Simulation summary

## amorphous InGaZnO4, Zn atom (neighbours O at 1.96, 1.96 and 1.99 Å; H at 1.60 Å; nearest metal Ga at 2.91 Å; 1.6 Å from the defect) at an O vacancy holding two H (charge 0; as two H on metals; the missing O was bonded to 3 In and 1 Zn; nearest metals Zn at 1.9 Å, In at 2.2 Å, In at 2.2 Å, In at 2.3 Å and Zn at 3.0 Å)
LAK ΔSCF on r2SCAN geometries results
remark: not checked against measurements; a learned potential made the glass
core-level Zn 2p binding-energy shift (relative to its element's mean in the defect-free film): 0.40 eV